Simulation summary

aluminum gallium phosphide (AlGa$_{3}$P$_{4}$) in P-43m, cubic by revPBE -> ΔH$_{mix}$ relative to GaP (F-43m) and AlP (F-43m) 1.680 meV/atom